Simulation summary

tetragonal scandium ruthenium rhodium carbide Sc<sub>2</sub>Ru<sub>2</sub>Rh<sub>4</sub>C in #139 by r²SCAN -> width of the hyperbolic range of photon energy 0.00 eV, chroma C* 6, lightness L* 75, redness a* 4, yellowness b* -4, least plasma energy over polarisations 4.93 eV
tetragonal intermetallic CuHg<sub>2</sub> in #123 by r²SCAN+rVV10 -> width of the hyperbolic range of photon energy 0.00 eV, chroma C* 4, lightness L* 89, redness a* -3, yellowness b* 1, least plasma energy over polarisations 7.36 eV
rhombohedral intermetallic Li<sub>2</sub>ZnAl<sub>2</sub> in #166 by r²SCAN -> width of the hyperbolic range of photon energy 0.00 eV, chroma C* 3, lightness L* 88, redness a* 0.00, yellowness b* 3, least plasma energy over polarisations 5.37 eV
rhombohedral gold tin antimonide Au<sub>2</sub>SnSb<sub>3</sub> in #148 by r²SCAN+rVV10 -> width of the hyperbolic range of photon energy 0.00 eV, chroma C* 2, lightness L* 84, redness a* 1, yellowness b* -2, least plasma energy over polarisations 3.82 eV
monoclinic barium platinum antimonide BaPt<sub>2</sub>Sb<sub>2</sub> in #12 by r²SCAN -> width of the hyperbolic range of photon energy 0.00 eV, chroma C* 8, lightness L* 72, redness a* 3, yellowness b* 8, least plasma energy over polarisations 2.41 eV
LiCu3S8 in P-4 by r²SCAN -> width of the hyperbolic range of photon energy 0.00 eV, chroma C* 24, lightness L* 57, redness a* 11, yellowness b* 21, share of sunlight that a flat surface absorbs 68 %
CaPtAl in Pnma by r²SCAN -> width of the hyperbolic range of photon energy 0.00 eV, chroma C* 4, lightness L* 77, redness a* 3, yellowness b* 3, least plasma energy over polarisations 3.01 eV
orthorhombic yttrium nickel rhodium silicide YNiRh<sub>2</sub>Si<sub>2</sub> in #74 by r²SCAN+rVV10 -> width of the hyperbolic range of photon energy 0.00 eV, chroma C* 6, lightness L* 75, redness a* 2, yellowness b* 6, least plasma energy over polarisations 2.81 eV
tetragonal sodium titanium nickel hydride Na<sub>2</sub>TiNiH<sub>6</sub> in #123 by r²SCAN+rVV10 -> width of the hyperbolic range of photon energy 0.32 eV, chroma C* 14, lightness L* 64, redness a* 9, yellowness b* 10, least plasma energy over polarisations 1.93 eV
tetragonal Ni<sub>5</sub>SiB<sub>2</sub> in #140 by r²SCAN -> width of the hyperbolic range of photon energy 0.00 eV, chroma C* 11, lightness L* 80, redness a* -3, yellowness b* 10, least plasma energy over polarisations 3.17 eV
PbBiTe4 in P2/m by r²SCAN+rVV10 -> width of the hyperbolic range of photon energy 0.81 eV, chroma C* 6, lightness L* 85, redness a* -2, yellowness b* -6, least plasma energy over polarisations 3.74 eV
YPd4In3 in Im-3m by r²SCAN -> width of the hyperbolic range of photon energy 0.00 eV, chroma C* 17, lightness L* 75, redness a* 14, yellowness b* 10, least plasma energy over polarisations 6.55 eV
orthorhombic tungsten cobalt phosphide WCoP in #62 by r²SCAN -> width of the hyperbolic range of photon energy 0.00 eV, chroma C* 5, lightness L* 78, redness a* -1, yellowness b* 5, least plasma energy over polarisations 1.92 eV
tetragonal barium rhodium boride BaRh<sub>2</sub>B<sub>2</sub> in #139 by r²SCAN -> width of the hyperbolic range of photon energy 0.00 eV, chroma C* 4, lightness L* 68, redness a* -3, yellowness b* 2, least plasma energy over polarisations 2.38 eV
orthorhombic niobium iron silicide NbFeSi in #62 by r²SCAN -> width of the hyperbolic range of photon energy 0.00 eV, chroma C* 3, lightness L* 77, redness a* 0.00, yellowness b* 3, least plasma energy over polarisations 2.39 eV
hexagonal yttrium gallium carbide YGaC<sub>3</sub> in #191 by r²SCAN -> width of the hyperbolic range of photon energy 0.00 eV, chroma C* 4, lightness L* 76, redness a* -2, yellowness b* 3, least plasma energy over polarisations 2.73 eV
rhombohedral yttrium actinium selenide YAcSe<sub>2</sub> in #160 by r²SCAN -> width of the hyperbolic range of photon energy 0.00 eV, chroma C* 30, lightness L* 65, redness a* 18, yellowness b* 24, least plasma energy over polarisations 1.75 eV
tetragonal intermetallic SrIn<sub>4</sub> in #139 by r²SCAN -> width of the hyperbolic range of photon energy 0.33 eV, chroma C* 6, lightness L* 82, redness a* 0.00, yellowness b* -6, least plasma energy over polarisations 2.58 eV
rhombohedral lithium aluminum germanide Li<sub>3</sub>AlGe in #160 by r²SCAN -> width of the hyperbolic range of photon energy 0.00 eV, chroma C* 3, lightness L* 77, redness a* -2, yellowness b* -2, least plasma energy over polarisations 2.90 eV
tetragonal scandium nickel silicide ScNi<sub>2</sub>Si<sub>2</sub> in #139 by r²SCAN -> width of the hyperbolic range of photon energy 0.00 eV, chroma C* 5, lightness L* 70, redness a* 5, yellowness b* 2, least plasma energy over polarisations 4.44 eV
orthorhombic scandium rhodium antimonide ScRhSb in #62 by r²SCAN -> width of the hyperbolic range of photon energy 0.00 eV, chroma C* 2, lightness L* 73, redness a* -1, yellowness b* 1, least plasma energy over polarisations 2.48 eV
hexagonal intermetallic Mg<sub>3</sub>Sn in #194 by r²SCAN -> width of the hyperbolic range of photon energy 0.00 eV, chroma C* 2, lightness L* 90, redness a* 1, yellowness b* -1, least plasma energy over polarisations 5.82 eV
orthorhombic calcium nickel selenide Ca<sub>2</sub>NiSe in #63 by r²SCAN -> width of the hyperbolic range of photon energy 0.12 eV, chroma C* 3, lightness L* 62, redness a* 2, yellowness b* 1, least plasma energy over polarisations 0.36 eV
tetragonal intermetallic Ga<sub>4</sub>Al<sub>6</sub>Sn in #139 by r²SCAN -> width of the hyperbolic range of photon energy 0.00 eV, chroma C* 0.00, lightness L* 97, redness a* 0.00, yellowness b* 0.00, least plasma energy over polarisations 7.83 eV
Ba2Ca2Ni3C5 in C2/m by r²SCAN -> width of the hyperbolic range of photon energy 0.00 eV, chroma C* 2, lightness L* 64, redness a* 2, yellowness b* 0.00, share of sunlight that a flat surface absorbs 63 %
trigonal TaTeS in #156 by r²SCAN+rVV10 -> width of the hyperbolic range of photon energy 0.00 eV, chroma C* 7, lightness L* 63, redness a* 7, yellowness b* 0.00, least plasma energy over polarisations 1.94 eV
orthorhombic scandium rhodium carbide Sc<sub>3</sub>RhC<sub>4</sub> in #71 by r²SCAN+rVV10 -> width of the hyperbolic range of photon energy 0.51 eV, chroma C* 3, lightness L* 72, redness a* -2, yellowness b* 3, least plasma energy over polarisations 1.46 eV
cubic intermetallic ZrCu<sub>2</sub>Zn in #225 by r²SCAN+rVV10 -> width of the hyperbolic range of photon energy 0.00 eV, chroma C* 12, lightness L* 70, redness a* 12, yellowness b* 1, least plasma energy over polarisations 4.50 eV
orthorhombic potassium lithium antimonide KLi<sub>4</sub>Sb<sub>4</sub> in #71 by r²SCAN+rVV10 -> width of the hyperbolic range of photon energy 1.79 eV, chroma C* 7, lightness L* 72, redness a* -1, yellowness b* -7, least plasma energy over polarisations 3.35 eV
rhombohedral yttrium iridium telluride Y<sub>5</sub>IrTe<sub>4</sub> in #166 by r²SCAN+rVV10 -> width of the hyperbolic range of photon energy 0.00 eV, chroma C* 7, lightness L* 56, redness a* 0.00, yellowness b* -7, least plasma energy over polarisations 2.21 eV
tetragonal intermetallic Na<sub>2</sub>PdSn<sub>2</sub> in #141 by r²SCAN -> width of the hyperbolic range of photon energy 0.00 eV, chroma C* 2, lightness L* 73, redness a* 1, yellowness b* -1, least plasma energy over polarisations 4.48 eV
tetragonal potassium nickel telluride KNi<sub>2</sub>Te<sub>2</sub> in #139 by r²SCAN -> width of the hyperbolic range of photon energy 0.26 eV, chroma C* 22, lightness L* 64, redness a* -16, yellowness b* 15, least plasma energy over polarisations 0.35 eV